{"formula": "wurtzite GaN", "sg": "P6₃mc", "case": "Ga vacancy defect complexed with a H interstitial, charge 0, spin 1, about Cs symmetry, nucleus: Ga with 4 N at 1.88 to 1.99 Å, 3.29 Å from the atom with the most spin, mean of 2 alike", "xc": "r2SCAN on HSE06 geometries", "⁶⁹Ga quadrupolar coupling constant C_Q [MHz]": -20.5, "integrated spin magnetization in the atom's Voronoi volume [electrons]": -0.002}
{"formula": "rock-salt MgO with 4 Ba for Mg in 16 formula units", "case": "one quasi-random cell, stress-free, space group P1", "xc": "PBEsol", "remark": "not checked against measurements; the rock-salt cell is probably only metastable; the rock-salt cell is partly reconstructed", "frequency of the lowest optical mode at Γ in the 32-atom cell without LO-TO splitting [cm^-1]": 54, "maximum optical phonon frequency at Γ (32-atom cell, LO–TO splitting neglected) [cm^-1]": 636}
{"formula": "Ba-site-substituted BaTiO₃ in the perovskite structure (4 Ca per 8 f.u.)", "case": "quasi-random site occupation (one cell), zero-stress geometry", "xc": "HSE06 on r2SCAN+rVV10 geometries", "remark": "not checked against measurements; the perovskite cell's tilts and polarity may come from its cation order", "total energy minus the combined energy of 0.5 BaTiO₃ and 0.5 CaTiO₃, each in the perovskite structure [meV per formula unit]": 132.6}
{"formula": "low-density amorphous InGaZnO₄ (5.24 g/cm³)", "case": "Zn atom (bonded to 4 O at 1.95 to 2.18 Å), melt-quench model no. 4, without defects", "xc": "r²SCAN", "remark": "such values missed their lab check; a learned potential made the glass", "electric quadrupole interaction constant C_Q(⁶⁷Zn) [MHz]": 24.9, "EFG tensor asymmetry": 0.26}
{"formula": "reaction H2* → 2 H* on Ir(111) precovered with 2.5 (MeCp) per nm²", "case": "in-plane cell area 1.61 nm²", "xc": "harmonic transition-state theory on rev-vdW-DF2", "remark": "this method missed its lab check on clean surfaces' barriers; the saddle is mainly another motion than the bond's breaking", "log10 of the forward rate constant in s⁻¹ at 200 °C": 7.1, "log10 of the forward rate constant in s⁻¹ at 300 °C": 7.7, "log10 of the forward rate constant in s⁻¹ at 400 °C": 8.2, "log10 of the reverse rate coefficient in s⁻¹ per surface site at 300 °C, for unit coverages of the reacting species": 3.8, "log10(s_r) at 300 °C, with s_r the reactive sticking coefficient without blocking by the layer": -4.0}
{"formula": "amorphous In-Ga-Zn oxide (In:Ga:Zn = 3:1:1)", "case": "In atom (bonded to 5 O; to 6 O without the defect; 2.44 Å from the defect) at an O vacancy holding one H (charge +1; as H on metal; the missing O was bonded to 3 In and 1 Ga; nearest metals Ga at 2.0 Å, In at 2.3 Å, In at 2.4 Å, In at 2.5 Å and In at 2.9 Å)", "xc": "LAK on r2SCAN geometries", "remark": "such values missed their lab check, which had only other elements; a learned potential made the glass", "¹¹⁵In NQCC (C_Q) [MHz]": 198}
{"formula": "amorphous In-Zn oxide (In:Zn = 1:1)", "case": "O atom (neighbours In at 2.15 Å (which has 5 O), In at 2.25 Å (6 O), In at 2.30 Å (5 O), In at 2.44 Å (6 O); 2.31 Å from the defect) at interstitial H (charge -1; as H on metal; nearest metals In at 1.7 Å, In at 1.9 Å, In at 2.7 Å, In at 2.8 Å and In at 3.4 Å)", "xc": "LAK ΔSCF on r2SCAN geometries", "remark": "not checked against measurements; a learned potential made the glass; usually not the lowest form at this charge; without the cell's charged background, about 0.2 eV higher per unit of positive charge", "O 1s XPS binding energy shift vs. the mean over O atoms in the defect-free film [eV]": -0.18}
{"formula": "bare Ru(0001)", "case": "reaction HfCl4 → HfCl3* + Cl* at a full inhibitor layer of acetylacetone (enol) (bound by Hacac → C5H7O2* + ½ H2; 2.5 per nm²), 1.57 nm² cell", "xc": "r2SCAN+rVV10", "remark": "the inhibitors move aside, over an unknown barrier", "Bader atomic charge of the Hf atom taking part in the reaction, at the transition state [e]": 2.53, "Bader atomic charge of the Cl atom taking part in the reaction, at the transition state [e]": -0.57}
{"formula": "a-InGaZnO (In:Ga:Zn = 1:2:1)", "case": "O atom (bonded to 2 In and 1 Ga; 3.81 Å from the defect) (the lower in coupling of 2 such) at an O vacancy holding two H (charge 0; as two H on metals; the missing O was bonded to 3 In; nearest metals In at 2.1 Å, In at 2.1 Å, In at 2.1 Å, Ga at 3.2 Å and Zn at 3.7 Å)", "xc": "HSE06 on r2SCAN geometries", "remark": "such values missed their lab check; a learned potential made the glass", "¹⁷O QCC (C_Q) [MHz]": 4.50}
{"formula": "am-Ga₂O₃", "case": "O atom (bonded to 3 Ga at 1.88 to 1.96 Å), melt-quench model no. 3, without defects", "xc": "r²SCAN", "remark": "such values missed their lab check; a learned potential made the glass", "¹⁷O QCC (C_Q) [MHz]": 6.09, "EFG tensor asymmetry": 0.30}
{"formula": "Hf(NEtMe)4 adsorbed on Si(100)-(2×1), with one NH2 and one H on each dimer, and every NH2 on the same side of the row", "case": "coverage 0.42 per nm², intact", "xc": "RPBE-D3//r2SCAN+rVV10", "remark": "not checked against measurements", "E_ads (negative for stable adsorption) [eV]": -0.84}
{"formula": "amorphous In-Ga-Zn oxide (In:Ga:Zn = 4:1:1)", "case": "In atom (neighbours O at 2.09, 2.11, 2.12 and 2.17 Å; nearest metal In at 3.16 Å; 2.32 Å from the defect) with the most spin in its sphere at an O vacancy (charge +1; the missing O was bonded to 3 In and 1 Zn; nearest metals In at 2.2 Å, In at 2.3 Å, Zn at 2.6 Å, In at 2.6 Å and Ga at 3.3 Å)", "xc": "r²SCAN", "remark": "not checked against measurements; a learned potential made the glass; it may ionize in a larger cell; this method's Ga and In couplings were 30 to 70% too small in two measured radicals; the isotropic part lacks core polarization; this form is never the stable one in HSE06", "isotropic hyperfine constant A_iso of ¹¹⁵In [MHz]": 2109, "¹¹⁵In hyperfine interaction along the principal axis of weakest coupling [MHz]": 2068, "¹¹⁵In HFCC (intermediate-magnitude principal component) [MHz]": 2072, "largest-magnitude eigenvalue of the In-115 hyperfine matrix [MHz]": 2186}
{"formula": "bare (111)-oriented copper surface", "case": "surface Cu atom (bonded to 9 Cu, and to C and W of the adsorbate; 0.1 Å above the adsorbate-free surface's top heavy atom; one of 2 alike) beside reacted W(CO)6 (split into C5O5W (on Cu) and CO (on Cu)), at a coverage of 1.14/nm²", "xc": "r2SCAN ΔSCF on r2SCAN+rVV10 geometries", "remark": "its lab check passed, but had no case like this; other products may be lower", "BE(Cu 2p3/2) relative to the Fermi edge with single-line experimental calibration [eV]": 932.76, "Cu 2p3/2 relative binding energy (substrate line set to zero) [eV]": -0.04, "initial-state contribution to the substrate-referenced copper 2p3/2 binding-energy shift [eV]": -0.06, "ΔBE_final(Cu 2p3/2) vs. substrate peak [eV]": 0.02}
{"formula": "adsorbed SiBr₃CH₃ on the silicon-terminated (210) surface of TiSi (indexed with b < c < a)", "xc": "rev-vdW-DF2", "remark": "this method missed its lab check", "adsorption energy (negative values indicate binding) [eV]": -0.77, "E_form using CH₄, SiH₄, HBr and H₂ gases as references [eV]": -3.02}
{"formula": "monoclinic Hf₀.₅Zr₀.₅O₂ of space group P21/c doped with Y (6.25% of cation sites) and Gd (6.25% of cation sites), compensated by vacancies on 3.12% of O sites", "case": "no applied stress, one SQS realization with cell contents Hf₁₄Zr₁₄Y₂Gd₂O₆₂", "xc": "r2SCAN+rVV10", "remark": "not checked against measurements", "⟨ε_∞⟩": 4.60}
{"formula": "O2 adsorbed on chlorinated monoclinic HfO2(-111), with 2.3 terminal Cl and 6.9 bridging Cl per nm²", "case": "coverage 0.76 per nm², intact", "xc": "ωB97M-V//r2SCAN+rVV10", "remark": "not checked against measurements", "E_ads (negative for stable adsorption) [eV]": -0.13}